DFT results

aqueous equilibrium [TaO(OH)4(H2O)]⁻ + C4H6O6 ⇌ [Ta(C4H3O6)(OH)3]⁻ + 3 H2O, ligand, in any protonation state: L-tartrate by DLPNO-CCSD(T)/CBS//B3LYP-D4 plus ωB97M-V/SMD solvation with no outer waters (remark: not checked against measurements, and ωB97M-V/SMD's mean absolute error on binding constants is 8.1 log units) => log10 of the equilibrium constant at 25 °C 16.6
Al in place of one Ru atom 4.3 Å below the Al-terminated RuAl(100) surface by r2SCAN+rVV10 on rescaled rev-vdW-DF2 geometries (remark: the same calculation in rev-vdW-DF2 missed its lab check on pure metals) => substitution energy (Al taken from solid Al, Ru returned to solid Ru) 0.04 eV
NH3/InAs(110), clean surface, coverage 0.64 per nm², intact by RPBE-D3//r2SCAN+rVV10 (remark: the same calculation in r2SCAN+rVV10 missed its lab check) => adsorption energy (negative if bound) -0.92 eV
Cu in Fm-3m, in tension along [210], other stresses relaxed by RPBE => true tensile stress (at 10% tensile strain) 4.36 GPa
gas-phase ion-pair formation e⁻ + GaMe(OEt) → GaMe⁺ + OEt⁻ + e⁻ by ωB97M-V//ωB97X-D3(BJ) (remark: not checked against measurements) => thermochemical threshold energy at 0 K 8.44 eV
clean (100) surface of TiN, O atom (bonded to C, and to Ti of the surface) of intact adsorbed EtCOOH, coverage 0.86 per nm² by r2SCAN ΔSCF on r2SCAN+rVV10 geometries (remark: its lab check passed, but had no case like this; at best metastable, as a reacted form is lower) => core-level O 1s binding energy (from the Fermi level, calibrated to one measured line) 532.75 eV
the gas-phase dissociative ionization e⁻ + MgCl(NCO) → Mg(NCO) + Cl⁺ + 2 e⁻ by CCSD(T)//ωB97X-D3(BJ) (remark: not checked against measurements) => thermochemical threshold energy at 0 K 17.66 eV
gas-phase reaction S(NEtMe)2 → S(NHMe)(NEtMe) + C2H4 by transition-state theory on ωB97M(2)//PBE0-D3(BJ) (remark: not checked against measurements) => log10 of the high-pressure rate constant in s⁻¹ (200 °C) -18.5, log10 of the high-pressure rate constant in s⁻¹ (300 °C) -13.0, log10 of the high-pressure rate constant in s⁻¹ (400 °C) -9.0
gas-phase dissociative ionization e⁻ + SiMe(OSiH3) → SiMe + SiH3O⁺ (rearranged) + 2 e⁻ by ωB97M-V//ωB97X-D3(BJ) (remark: not checked against measurements) => thermochemical threshold energy at 0 K 11.56 eV
N on O's site in amorphous In-Ga oxide (In:Ga = 3:1), at an O site originally bonded to Ga at 1.85 Å, In at 2.17 Å, In at 2.31 Å, In at 2.32 Å by r2SCAN (remark: a learned potential made the glass; not checked against measurements, and a related check on crystals missed; one site in one model) => reaction energy of filling the O vacancy (negative if favourable) (from ½N2, charge 0 when empty and -1 when filled, Fermi level at the conduction band minimum) 0.14 eV, reaction energy of filling the O vacancy (negative if favourable) (from ½N2, charge +2 when empty and -1 when filled, Fermi level at the conduction band minimum) 0.42 eV
hydrogen-terminated silicon (111) surface (one H per topmost atom) after uptake of 0.9 HCl per square nanometer, recoil ejection of Cl from the surface, kick along the outward normal to the Cl atom, which has 1 Cl-Si bond to the surface and lies 0.15 Å below the highest atom, 1.15 nm² cell at 0 K by r2SCAN molecular dynamics (remark: not checked against measurements) => outward kinetic energy left to the Cl once it has escaped (estimated after a recoil of 4.902 eV) 0.16 eV, outward kinetic energy left to the Cl once it has escaped (estimated after a recoil of 6.13 eV) 1.57 eV
monoclinic hafnium oxide in P21/c, Ni_i, charge +1, spin 1/2, about Ci symmetry, nucleus: Hf with 7 O at 2.04 to 2.25 Å, 3.78 Å from the atom with the most spin, mean of 2 alike by DD-PBE0 on HSE06 geometries => net spin on the atom (in its Voronoi cell) 0.002 electrons